Computed values

Q: What does r²SCAN+rVV10 give for a single Zr atom adsorbed on monolayer 1T-ZrS₂ (remark: may depend on the cell and k-mesh)?
A: The distance to the nearest S atom (at its lowest site) is 2.43 Å, the height above the clean surface's outermost atom (at its lowest site) is 1.04 Å, the Bader charge (at its lowest site) is 1.52 e and the magnitude of its Hirshfeld spin moment (at its lowest site) is 0.91 μB.

Task: estimate the r²SCAN+rVV10 result for a single Na adatom supported on a WS₂ monolayer sheet.
Answer: distance to the nearest S atom (at its lowest site) 2.79 Å, height above the clean surface's outermost atom (at its lowest site) 2.11 Å, Bader charge (at its lowest site) 0.82 e and magnitude of its Hirshfeld spin moment (at its lowest site) 0.12 μB

Task: estimate the r²SCAN+rVV10 result for a single In adatom on monolayer 1T-HfS2 (remark: may depend on the cell and k-mesh).
Answer: distance to the nearest S atom (at its lowest site) 2.89 Å, height above the clean surface's outermost atom (at its lowest site) 2.00 Å, Bader charge (at its lowest site) 0.75 e and magnitude of its Hirshfeld spin moment (at its lowest site) 0.00 μB